Ba2Mg2Te3Se (Pm) by PBEsol => mean electronic relative permittivity 7.585, long-wavelength refractive index (mean over directions) 2.754